An In atom (bonded to 6 O at 2.14 to 2.34 Å) in amorphous InGaZnO₄ quenched at 3 K/ps (defect-free, melt-quenched sample 2) was studied in LAK on r2SCAN geometries (remark: such values missed their lab check, which had only other elements; a learned potential made the glass), where its C_Q (e²qQ/h) of ¹¹⁵In equals 195 MHz.